Calculations on BaTa2O6 in P-31m with r2SCAN yield a bulk modulus of 97 GPa.
Calculations on Ba2ZrReO6 in Fm-3m (transition: Néel) with r²SCAN fit to orders yield a paramagnetic Curie temperature θp by total-energy mapping of magnetic orders of -758 K.